DFT results

We ran Tersoff (force field) on zinc-blende SiGe (space group F-43m) and found that its total-energy difference E − E(ordered P4322) is 1.483 meV/atom.